First-principles data

K4PbO4 (space group P-1) / r²SCAN / energy above the convex hull 0.0 meV/atom / energy of cohesion 3.36 eV/atom / density 3.79 g/cm^3 / energy of formation including the spin-orbit interaction -1.387 eV/atom
BaSr4Ti5O15 (space group P4/mmm) / r²SCAN / energy above the convex hull 3 meV/atom / energy of cohesion 6.45 eV/atom / density 5.31 g/cm^3; vs measured: Ba0.2Sr0.8TiO3 (alloy, cubic perovskite, Pm-3m): density 5.317 g/cm³ (ceramic, X-ray (theoretical) density from measured unit cell volume, X-ray diffraction)